Na₄AgF₄Br (space group Cm) was studied in r2SCAN (remark: doubtful: the cell and its end members may not have kept one structure), where its energy of mixing from Ag5F4Br and Na5F4Br in the I4/m structure equals 4.971 meV/atom.